Simulation summary

r²SCAN+rVV10 run on In3SeF7 (space group P3m1) finished: layer strain upon isolation from the bulk = 0.0 %, interlayer distance in the bulk crystal = 5.67 Å, shortest interlayer contact distance d_min = 3.27 Å
r2SCAN meta-GGA run on Ca6GaN5 (space group P63/mcm), V(Ca)^{0} defect, Ca-rich finished: unrelaxed defect formation energy = 6.23 eV, net magnetic moment change Δμ = 2 μB
r²SCAN+rVV10 run on WMoTe4 (space group Cm) finished: exfoliation energy = 20.8 meV Å⁻², exfoliation energy = 76 meV atom⁻¹, N(E_F) of the monolayer = 0.14 per eV per atom, monolayer band overlap = 0.07 eV, work function difference ΔΦ between the two faces of the monolayer = 0.02 eV
HSE06 hybrid DFT run on diamond cubic Si (space group Fd-3m), Sn on Si's site next to interstitial Cu (remark: shallow levels aren't counted) finished: highest stable charge state = 1 e, min. stable charge state = 0 e